According to MN15-L, the Ga_Pt defect in Sr4Pt2Au (No. 166) (25% Ga) has a density of states within about 0.4 eV of the Fermi level of 0.633 states/eV per atom.